DFT results

Rb2TeO4 in I4/mmm, neutral H interstitial, 35-atom cell, from the pure elements; r²SCAN+D3(BJ); formation energy: 0.24 eV
As4Cu3MgSr2 in P-4m2, neutral As vacancy (V_As) (site 1 of 3), relative to the pure elements, supercell of 40 atoms; r²SCAN+SOC (remark: doubtful: it includes the strain energy of another functional's geometry); formation energy: 0.69 eV
Hf3Ru4Al in R-3m, neutral Al-on-Hf antisite (14-fold site), 32-atom cell, from the pure elements; PET-OMAD-S (machine-learned potential); formation energy: 0.45 eV
CsRb2Ag3As2 in R-3m, neutral Rb-on-Cs antisite, 32-atom cell, from the pure elements; r²SCAN; formation energy: 0.17 eV
AsCs2Te3 in P2_1/c, neutral Cs vacancy (V_Cs) (7-fold site), relative to the pure elements, supercell of 24 atoms; PBEsol+D3(BJ) (remark: doubtful: it includes the strain energy of another functional's geometry); formation energy: 3.62 eV
HfPdZn4 in P4/mmm, neutral Zn vacancy (V_Zn) (13-fold site), relative to the pure elements, supercell of 24 atoms; SevenNet-l3i5 (machine-learned potential) (remark: doubtful: it relaxed to a cell whose proportions differ from the given one's by over 8%); formation energy: 1.01 eV
In7Te in Fm-3m, neutral N interstitial (N_i), Te-rich environment, 32 atoms per supercell; r²SCAN+SOC (remark: doubtful: it includes the strain energy of another functional's geometry); formation energy: 1.26 eV
Sc3ZnO in P63/m, neutral O vacancy, 30-atom cell, from the pure elements; PBEsol; formation energy: 6.21 eV
ordered Zr0.5Ti0.5Fe in P4/mmm, neutral Ti vacancy (V_Ti), relative to the pure elements, supercell of 32 atoms; r²SCAN; formation energy: 4.44 eV
CaO6Pb2Pt in Cmmm, neutral H interstitial (H_i), relative to the pure elements, supercell of 30 atoms; PET-OMAD-S (machine-learned potential); formation energy: -0.67 eV
AsGaIn2P2 in I-4m2, neutral In vacancy (V_In), relative to the pure elements, supercell of 30 atoms; HSE06 (remark: doubtful: it includes the strain energy of another functional's geometry); formation energy: 4.24 eV
CdGe2Na6 in C2/m, neutral Ge vacancy (V_Ge), relative to the pure elements, supercell of 36 atoms; r²SCAN; formation energy: 1.54 eV
MnI4 in P-1, neutral I vacancy (1-fold site), 30-atom cell, Mn-rich; SOGGA11 (remark: doubtful: it includes the strain energy of another functional's geometry); formation energy: -1.34 eV
Ge2HfN8Si3 in C2/m, neutral N vacancy (V_N) (next to 2 Ge and 2 Si), relative to the pure elements, supercell of 56 atoms; optB88-vdW (remark: doubtful: it includes the strain energy of another functional's geometry); formation energy: 3.68 eV
Co3Pt4Ni in I4/mmm, neutral Ni-on-Co antisite (next to 4 Ni and 8 Pt), 32-atom cell, from the pure elements; r²SCAN+rVV10; formation energy: 0.04 eV
Al2GaIn3Sb6 in P2, neutral Sb vacancy (V_Sb) (next to 1 Al, 1 Ga and 2 In), relative to the pure elements, supercell of 24 atoms; PET-OMAD-S (machine-learned potential); formation energy: 2.26 eV
K2LaO6I in Fm-3m, neutral I interstitial, 40-atom cell, from the pure elements; N12; formation energy: 6.04 eV
Co6ScTi5 in Immm, neutral Sc antisite on the Co site (Sc_Co) (next to 6 Co, 1 Sc and 7 Ti), relative to the pure elements, supercell of 24 atoms; SevenNet-l3i5 (machine-learned potential); formation energy: 1.41 eV
RuCo2Ni3Al6 in I4mm, neutral Al vacancy (site 2 of 3), 24-atom cell, from the pure elements; r²SCAN; formation energy: 3.24 eV
Al3Hf12Ti in P4/mmm, neutral Hf vacancy (V_Hf) (site 5 of 5), relative to the pure elements, supercell of 32 atoms; PBEsol; formation energy: 2.38 eV
AgGa2Sc2 in P4/mbm, neutral H interstitial (H_i), relative to the pure elements, supercell of 30 atoms; r²SCAN; formation energy: -0.39 eV
AgAl6 in I4/mmm, neutral Al vacancy (V_Al) (site 1 of 3), Ag-rich environment, 35 atoms per supercell; LAK (remark: doubtful: it includes the strain energy of another functional's geometry); formation energy: 0.90 eV
Au7Ca in Fm-3m, neutral Ca antisite on the Au site (Ca_Au) (next to 10 Au and 2 Ca), Ca-rich environment, 32 atoms per supercell; optB88-vdW (remark: doubtful: it includes the strain energy of another functional's geometry); formation energy: -1.49 eV
Mg2Au in Pnma, neutral Mg-on-Au antisite, 24-atom cell, Au-rich; HSE06 (remark: doubtful: it includes the strain energy of another functional's geometry); formation energy: 2.60 eV
Al2GeMgN4 in Pm, neutral Mg antisite on the Ge site (Mg_Ge), relative to the pure elements, supercell of 32 atoms; LDA (remark: doubtful: it includes the strain energy of another functional's geometry); formation energy: 2.31 eV
In3Ga2N5 in R3m, neutral In vacancy (site 1 of 3), 30-atom cell, from the pure elements; r²SCAN; formation energy: 6.13 eV
CHf6N2 in P-31m, neutral H interstitial (H_i), relative to the pure elements, supercell of 27 atoms; PET-OMAD-S (machine-learned potential); formation energy: -0.89 eV
Nb2PtS6, neutral S vacancy (V_S) (site 1 of 3) in a sheet, relative to the pure elements, supercell of 27 atoms; PET-OMAD-S (machine-learned potential); formation energy: 2.38 eV
MgPb6S7 in P-1, neutral Li interstitial (Li_i), relative to the pure elements, supercell of 28 atoms; MACE-MPA-0 (machine-learned potential); formation energy: -0.61 eV
LiLuTe2 in P-3m1, neutral H interstitial (H_i), relative to the pure elements, supercell of 36 atoms; r²SCAN; formation energy: 1.59 eV
TlFeF6 in R-3, neutral Li interstitial, 32-atom cell, from the pure elements; HSE06 (remark: doubtful: it includes the strain energy of another functional's geometry); formation energy: -2.93 eV
C3OSc8Se3 in R-3m, neutral native Sc interstitial (Sc_i), relative to the pure elements, supercell of 30 atoms; HSE06 (remark: doubtful: it includes the strain energy of another functional's geometry); formation energy: 3.16 eV